Computed values

Ag2O(SO4) in C2/m
functional: r2SCAN meta-GGA
average Bader volume per Ag atom: 17.9 Å^3
average Bader volume per S atom: 3.6 Å^3
average Bader volume per O atom: 14.8 Å^3

Tb2OsB6 (terbium osmium boride) in Pbam
functional: r2SCAN meta-GGA
average Bader volume per Tb atom: 13.7 Å^3
average Bader volume per Os atom: 16.1 Å^3
average Bader volume per B atom: 9.0 Å^3

Nb3SeI4Br3 in P3m1
functional: r²SCAN+rVV10
average Bader volume per Nb atom: 14.8 Å^3
average Bader volume per Se atom: 28.7 Å^3
average Bader volume per I atom: 38.2 Å^3
average Bader volume per Br atom: 31.4 Å^3

PdAuZnAl in F-43m
functional: r2SCAN meta-GGA
average Bader volume per Pd atom: 19.0 Å^3
average Bader volume per Au atom: 22.4 Å^3
average Bader volume per Zn atom: 11.1 Å^3
average Bader volume per Al atom: 6.8 Å^3

CsIn5Br6 in C2/m
functional: r²SCAN+rVV10
average Bader volume per Cs atom: 39.3 Å^3
average Bader volume per In atom: 31.6 Å^3
average Bader volume per Br atom: 39.1 Å^3

intermetallic MgPdAgZn in F-43m
functional: r2SCAN meta-GGA
average Bader volume per Mg atom: 5.5 Å^3
average Bader volume per Pd atom: 22.3 Å^3
average Bader volume per Ag atom: 20.6 Å^3
average Bader volume per Zn atom: 13.8 Å^3

intermetallic LaAu3Sn2 in Immm
functional: r2SCAN meta-GGA
average Bader volume per La atom: 21.4 Å^3
average Bader volume per Au atom: 25.1 Å^3
average Bader volume per Sn atom: 22.2 Å^3

AuIr5S8 (gold iridium sulfide) in F-43m
functional: r2SCAN meta-GGA
average Bader volume per Au atom: 23.3 Å^3
average Bader volume per Ir atom: 16.8 Å^3
average Bader volume per S atom: 17.5 Å^3

intermetallic VPd9Cu2 in P4/mmm
functional: r2SCAN meta-GGA
average Bader volume per V atom: 9.9 Å^3
average Bader volume per Pd atom: 15.4 Å^3
average Bader volume per Cu atom: 11.3 Å^3

monoclinic Mg2B2O5
functional: r2SCAN meta-GGA
average Bader volume per Mg atom: 4.7 Å^3
average Bader volume per B atom: 1.4 Å^3
average Bader volume per O atom: 14.6 Å^3

intermetallic Ni5RhPt6 in Immm
functional: r2SCAN meta-GGA
average Bader volume per Ni atom: 9.9 Å^3
average Bader volume per Rh atom: 13.6 Å^3
average Bader volume per Pt atom: 16.3 Å^3

Sr2AcUS6 in P21/c
functional: r²SCAN+rVV10
average Bader volume per Sr atom: 19.7 Å^3
average Bader volume per Ac atom: 24.4 Å^3
average Bader volume per U atom: 18.2 Å^3
average Bader volume per S atom: 32.5 Å^3